DFT results

## SnSi2 (space group No. 74), [100]–[001] shear strain: +4.5%
PBEsol results
D(E) averaged from about 0.2 eV below to about 0.2 eV above E_F: 0.137 states/eV per atom
total energy per atom referenced to zero strain: 7.658 meV per atom
shear component of the stress tensor: 2.184 GPa

## sudburyite (PdSb)
PBE results
remark: without LO-TO splitting
highest-frequency Γ mode without LO–TO splitting: 187 1/cm

## Li8PbO6 (space group No. 148), -1.6% uniaxial deformation along [0001]
PBEsol results
avg. transverse strain ε_T: 0.383 %

## InBPSb (space group No. 160)
PBE results
computed E_g (direct): 0.517 eV

## Zr3Si3N8 (space group No. 146)
PBE results
mean atomic volume: 12 Å³ per atom

## EuSnNAs (space group No. 156)
SevenNet-0 (machine-learned potential) results
mean atomic volume: 23 Å³ per atom

## marcasite-type OsP2, +2% uniaxial deformation along [100]
PBEsol results
wavenumber of the lowest-lying optical phonon at the Brillouin zone centre (negative if imaginary): 152.3 1/cm

## TiSi3O8 (space group R3m)
PBE results
remark: doubtful: it includes the strain energy of another functional's geometry
ΔH_f: -2.7 eV atom⁻¹

## AgAsSe2 (space group No. 166), external pressure of 1 GPa
r2SCAN results
remark: doubtful: the gap is so narrow that the bands may be crossed or inverted
computed energy gap: 0.1 eV
expt.: AgAsSe2 (rocksalt (B1), Fm-3m) at ambient pressure: band gap = 0.9 eV

## Li3P (space group No. 191)
PBE results
computed energy gap: 1.0 eV

## Fe3SnSi (space group No. 160), biaxially strained by -1% in the (0001) plane
PBE results
mean atomic volume: 14 Å³ per atom

## WMo2VSO7 (space group Cm)
r2SCAN+rVV10 results
remark: doubtful: it includes the strain energy of another functional's geometry
ΔH_f: -2.0 eV atom⁻¹

## In3GaAs2Sb2 (space group No. 160), +0.5% uniaxial deformation along [11-20]
PET-OMat-S (machine-learned potential) results
mean atomic volume: 32 Å³ per atom

## cubic In2Ge2O7, +2.4% [111] uniaxial strain, lateral dimensions fixed
HSE06@PBE results
computed energy gap: 2.4 eV
expt.: unstrained In2Ge2O7 (C2/m): band gap = 4.43 eV

## Mg3SSeTe (space group No. 156)
PW91 results
ΔH_f: -1.2 eV atom⁻¹

## MgZnS2 (space group No. 115)
HSE06@PBE results
computed energy gap: 3.8 eV